Calculated properties

Compound, System, Method, Remark, Result
rearranged form of amorphous Al2O3 with F, "one impact of a neutral 5 eV H atom, incident along the normal, aimed at a point 0.1 Å from the highest Al atom, on a line that passes 0.84 Å from F 1.3 Å above the top and 0.10 Å from Al at the top, slab at 0 K, depths below the host's highest atom, negative above it", r2SCAN molecular dynamics, "one trajectory, not a mean; a learned potential made the glass", Ek(slab) after 12.2 fs 0.38 eV; Ek(slab) after 14.7 fs 0.41 eV; Ek(slab) after 19.2 fs 0.30 eV; Ek(slab) after 23.8 fs 0.32 eV; Ek(slab) after 26.1 fs 0.36 eV; Ek(slab) after 30.5 fs 0.44 eV
fluorinated m-HfO₂(1̄11) (18.3 F nm⁻²) after 2.3 nm⁻² O → 2 F exchanges, "one impact of a neutral 25 eV Ar atom, perpendicular impact on a slab at 0 K, lateral offsets of 1.32 Å from F lying 1.0 Å above the uppermost host atom and 0.56 Å from Hf lying 0.5 Å below it, depth positive below that atom", r2SCAN molecular dynamics, "the total energy wasn't well conserved; one trajectory, not a mean", Ek(slab) after 1.2 fs 0.00 eV; Ek(slab) after 7.1 fs 0.00 eV; Ek(slab) after 13 fs 0.04 eV; Ek(slab) after 19 fs 1.01 eV; Ek(slab) after 26.9 fs 5.38 eV; Ek(slab) after 32.9 fs 7.24 eV